Computed values

Task: estimate the HSE06 result for hafnium-site boron (BHf) in monoclinic hafnia in P2<sub>1</sub>/c, #14 (spin state with total moment 1 μB for defect charge 0 and 0 μB for defect charge -1) (remark: it has rearranged away from the named sites; such values missed their lab check).
Answer: effective phonon energy ħΩ in charge state 0, along the 0/-1 configuration coordinate 28 meV, E(q = -1, R<sub>eq</sub> of q = 0) − E(q = -1, R<sub>eq</sub> of q = -1) 1.51 eV, Huang–Rhys factor S for relaxation in charge state -1 from the geometry of charge state 0 41, effective phonon energy ħΩ in charge state -1, along the 0/-1 configuration coordinate 32 meV and emission bandwidth at 0 K for electron capture by a center of charge 0 0.61 eV

Q: What does r2SCAN give for interstitial N in beta-Ga2O3 in C2/m (net spin 1 μB at charge +2 and 2 μB at charge +1, in a metastable form at charge +2) (remark: such values missed their lab check)?
A: The effective phonon energy ħΩ in charge state +2, along the +2/+1 configuration coordinate is 22 meV, the E(q = +1, R<sub>eq</sub> of q = +2) − E(q = +1, R<sub>eq</sub> of q = +1) is 1.47 eV, the Huang–Rhys factor S for relaxation in charge state +1 from the geometry of charge state +2 is 54, the effective phonon energy ħΩ in charge state +1, along the +2/+1 configuration coordinate is 23 meV and the emission bandwidth at 0 K for electron capture by a center of charge +2 is 0.47 eV.

Task: estimate the HSE06 result for the calcium–hydrogen complex (Ca<sub>Ga</sub>–H<sub>i</sub>) in wurtzite gallium nitride (spin state with total moment 1 μB for defect charge +1 and 0 μB for defect charge 0) (remark: such values missed their lab check).
Answer: effective phonon energy ħΩ in charge state +1, along the +1/0 configuration coordinate 30 meV, E(q = 0, R<sub>eq</sub> of q = +1) − E(q = 0, R<sub>eq</sub> of q = 0) 0.63 eV, Huang–Rhys factor S for relaxation in charge state 0 from the geometry of charge state +1 16, effective phonon energy ħΩ in charge state 0, along the +1/0 configuration coordinate 35 meV and emission bandwidth at 0 K for electron capture by a center of charge +1 0.41 eV

Task: estimate the HSE06 result for the beryllium–hydrogen complex (Be<sub>Si</sub>–H<sub>i</sub>) in 4H-silicon carbide in P6<sub>3</sub>mc, #186 (Si site with quasi-cubic stacking, spin magnetic moments of 1 μB in the 0 charge state and 0 μB in the -1 charge state, with the -1 state in a metastable atomic configuration) (remark: such values missed their lab check).
Answer: effective phonon energy ħΩ in charge state 0, along the 0/-1 configuration coordinate 49 meV, E(q = -1, R<sub>eq</sub> of q = 0) − E(q = -1, R<sub>eq</sub> of q = -1) 0.44 eV, Huang–Rhys factor S for relaxation in charge state -1 from the geometry of charge state 0 5.5, effective phonon energy ħΩ in charge state -1, along the 0/-1 configuration coordinate 73 meV and emission bandwidth at 0 K for electron capture by a center of charge 0 0.47 eV

Task: estimate the HSE06 result for a vacant indium site (VIn) in monoclinic IGZO (InGaZnO<sub>4</sub>) in P2/m, #10 (ordered cation arrangement, at the In site with 6 O nearest neighbours, mean distance 2.19 Å, net magnetization 2 μB in charge state -1 and 1 μB in charge state -2) (remark: one charge is never the lowest (negative U); such values missed their lab check).
Answer: effective phonon energy ħΩ in charge state -1, along the -1/-2 configuration coordinate 27 meV, E(q = -2, R<sub>eq</sub> of q = -1) − E(q = -2, R<sub>eq</sub> of q = -2) 1.18 eV, Huang–Rhys factor S for relaxation in charge state -2 from the geometry of charge state -1 32 and effective phonon energy ħΩ in charge state -2, along the -1/-2 configuration coordinate 33 meV

Q: What does r2SCAN give for a vacant gallium site (VGa) in zinc-blende gallium arsenide in F-43m, #216 (spin state with total moment 3 μB for defect charge 0 and 2 μB for defect charge -1) (remark: the spin is unsure; such values missed their lab check)?
A: The effective phonon energy ħΩ in charge state 0, along the 0/-1 configuration coordinate is 11 meV, the E(q = -1, R<sub>eq</sub> of q = 0) − E(q = -1, R<sub>eq</sub> of q = -1) is 0.23 eV, the Huang–Rhys factor S for relaxation in charge state -1 from the geometry of charge state 0 is 17 and the effective phonon energy ħΩ in charge state -1, along the 0/-1 configuration coordinate is 13 meV.

Task: estimate the HSE06 result for an oxygen self-interstitial (O<sub>i</sub>) in alpha-aluminum oxide in R-3c, #167 (spin state with total moment 2 μB for defect charge +2 and 1 μB for defect charge +1) (remark: the same atoms are lower as another defect; the spin is unsure; such values missed their lab check).
Answer: effective phonon energy ħΩ in charge state +2, along the +2/+1 configuration coordinate 48 meV, E(q = +1, R<sub>eq</sub> of q = +2) − E(q = +1, R<sub>eq</sub> of q = +1) 1.58 eV, Huang–Rhys factor S for relaxation in charge state +1 from the geometry of charge state +2 24, effective phonon energy ħΩ in charge state +1, along the +2/+1 configuration coordinate 58 meV and emission bandwidth at 0 K for electron capture by a center of charge +2 0.73 eV

Task: estimate the HISS result for interstitial N in β-Si3N4 in P63/m (net spin 1 μB at charge +2 and 0 μB at charge +1) (remark: such values missed their lab check).
Answer: effective phonon energy ħΩ in charge state +2, along the +2/+1 configuration coordinate 42 meV, E(q = +1, R<sub>eq</sub> of q = +2) − E(q = +1, R<sub>eq</sub> of q = +1) 1.39 eV, Huang–Rhys factor S for relaxation in charge state +1 from the geometry of charge state +2 21, effective phonon energy ħΩ in charge state +1, along the +2/+1 configuration coordinate 60 meV and emission bandwidth at 0 K for electron capture by a center of charge +2 0.46 eV